Simulation summary

Q: What does r2SCAN+rVV10 give for the reaction Si-Si + H2O → Si-OH + H-Si of one molecule with one Si-Si bond in a-Si:H with 10 at.% H (H12Si108 model) (at one 2.37 Å bond picked as typical, with the attacked Si bonded to 4 Si, and the leaving Si to 4 Si at angles of 90°, 96° and 116° to the bond, with the molecule beside it, before it reacts) (remark: a learned potential made the glass)?
A: The partial charge of the attacked silicon from Bader analysis is -0.04 e, the partial charge (Bader) on the leaving Si is -0.06 e, the AIM charge on the oxygen atom from the reactant molecule is -1.30 e and the Bader charge of the transferred hydrogen is 0.59 e.

Q: What does CCSD(T)//ωB97X-D3(BJ) give for the gas-phase protolysis TaCl5 + N2H4 → Ta(NH2NH)Cl4 + HCl (remark: the same calculation in ωB97M-V missed its lab check on transition metals' reaction enthalpies)?
A: The molar reaction enthalpy ΔrH at T = 298 K is -31.4 kJ/mol.

Q: What does r2SCAN meta-GGA give for a Zn atom (bonded to 4 O; 3.61 Å from the defect) (the higher in coupling of 2 such) at interstitial H (charge +1; as a hydroxyl; nearest metals In at 2.6 Å, In at 2.6 Å, Ga at 2.8 Å, Zn at 3.4 Å and In at 3.5 Å) in amorphous InGaZnO4 with a low mass density of 4.75 g cm⁻³ (remark: such values missed their lab check; a learned potential made the glass)?
A: The ⁶⁷Zn NQCC (C_Q) is 26.6 MHz and the asymmetry parameter η of the electric field gradient tensor is 0.84.

Q: What does ωB97M-V//ωB97X-D3(BJ) give for the gas-phase dissociative ionization e⁻ + MoO2Cl(NEtMe) → MoO2Cl + NEtMe⁺ (rearranged) + 2 e⁻ (remark: not checked against measurements)?
A: The minimum energy thermochemically required for the reaction at 0 K is 8.73 eV.